Calculated properties

Within DFT-HSE06, Fr₂CsAuF₆ (Fm3̄m, No. 225) is found to have an average DOS within approximately ±0.2 eV of the Fermi level of 0.965 states/eV per atom.